compound  space group  method  remark  Sc3InAlN5–Y3InAlN5 mixing energy (Imm2 endmembers as reference) [meV atom⁻¹]
Y2ScInAlN5  Imm2  PBEsol  doubtful: the cell and its end members may not have kept one structure  8.686